Simulation summary

[r2SCAN ΔSCF on r2SCAN+rVV10 geometries] distorted form of the adsorbate-free c-TaN(100) surface, C atom (bonded to 3 H and Si, and to Ta of the surface) of intact adsorbed SiMe2(NMe2)2, coverage 0.65 × 10¹⁴ cm⁻² (remark: its lab check passed, but had no case like this; the thin slab distorts; the surface is metastable, as it has a lower form; partly dissociated, with a bond stretched by over 18%; the slab is probably too thin, so it may be 0.4 eV off): BE(C 1s) relative to the Fermi edge with single-line experimental calibration = 285.37 eV
[DD-r2SCAN] C in No. 227, complex of N on a lattice site and a C interstitial, ground-state configuration in each charge state: minimum principal component of the elastic dipole tensor for q = 0 (positive = expansive) = 11.8 eV, intermediate eigenvalue of the elastic dipole tensor in charge state 0 (positive for lattice expansion) = 13.8 eV, largest eigenvalue of the defect force-dipole tensor at charge 0 (positive when the defect expands the lattice) = 61.1 eV
[ωB97M-V//ωB97X-D3(BJ)] gas-phase ion-pair formation e⁻ + Mo(O)MeCl → MoOCl⁺ + CH3⁻ + e⁻ (remark: not checked against measurements): thermochemical threshold at 0 K = 11.02 eV
[scalar-relativistic PBE0] an isolated pair of neutral I and Pt atoms, lowest electronic state found, relative to the separate atoms (remark: not checked against measurements; lacks spin-orbit coupling, which matters here): potential energy of interaction with the atoms 1.2 Å apart = 136.3 eV, potential energy of interaction with the atoms 1.3 Å apart = 86.79 eV, potential energy of interaction with the atoms 1.4 Å apart = 54.53 eV, potential energy of interaction with the atoms 1.5 Å apart = 33.71 eV, potential energy of interaction with the atoms 1.6 Å apart = 20.18 eV, potential energy of interaction with the atoms 1.8 Å apart = 5.663 eV
[rev-vdW-DF2] Ir(CH2CHCCH2)_ads on iridium (211) (remark: this method missed its lab check): formation energy relative to Ir(s), CH4(g) and H2(g) = 2.83 eV
[vdW-DF2] SiH3(NEt2) adsorbed on bare TiN(100), molecular adsorption, coverage 0.86 nm⁻² (remark: the same calculation in r2SCAN+rVV10 missed its lab check): energy of adsorption, negative when adsorption is favorable = -0.90 eV
[DFT-r2SCAN] zinc-blende GeSi in F-43m, K on Ge's site: potassium Bader net charge at a total defect charge of -1 = 0.66 e
[PBEsol ΔSCF on r2SCAN+rVV10 geometries] InGaZnO4 (amorphous, bare surface), Al atom (bonded to 2 C and Cl, and to O of the surface) of intact adsorbed AlMe2Cl, coverage 0.86 × 10¹⁴ cm⁻² (remark: its lab check passed, but had no case like this; one small patch, and a learned potential made the glass; its calibration, in a metal, may not carry over; at best metastable, as a reacted form is lower): Al 2p3/2 core ionization energy (relative to the vacuum level of the surface with no adsorbate, calibrated using one experimental peak) = 78.98 eV
[PBEsol + Boltzmann transport with a constant mean free path] Nb1 Rh1 in No. 123, at the r2SCAN equilibrium geometry (remark: the same calculation in r2SCAN missed its lab check; the lattice has imaginary phonons at 295 K in one or more functionals): Hall carrier concentration nH at 295 K (from the magnitude of the mean RH) = 8.93 ×10²² cm⁻³, μH/λ at 295 K (mean free path λ in nm) = 1.21 cm²/(V s)
[RPBE at r2SCAN's lattice] monoclinic HfO2 in P21/c, Si on Hf's site next to a vacancy of O, charge -1, at a 3-fold site of O, C1 symmetry: average Si–O bond length over 2 bonds to the defect Si = 1.739 Å
[optB88-vdW on rev-vdW-DF2 geometries] bare Mo(110), ordered monolayer of the carboxylic acid C5H10O2 (R-COOH → RCOO* + ½ H2, R = butyl), 3.58 molecules per nm², 1 per cell (remark: not checked against measurements; a carboxylate has bent over, and binds through its carbon too): monolayer formation energy per molecule from the uncoated substrate and the vapor (negative values favorable) = -2.77 eV
[harmonic transition-state theory on optB88-vdW//rev-vdW-DF2] C6H6* + O* → cyclo[CCHCHCHCHCH]* + OH* on the Rh(111) surface (remark: the same calculation in rev-vdW-DF2 missed its lab check on barriers): log10 of the forward rate constant in s⁻¹ at 200 °C, per site at unit coverages = -4.3, log10 of the forward rate constant in s⁻¹ at 300 °C, per site at unit coverages = -1.2, log10 of the forward rate constant in s⁻¹ at 400 °C, per site at unit coverages = 1.0, log10 of the reverse reaction rate per site in s⁻¹ at unit coverages and 300 °C = 6.3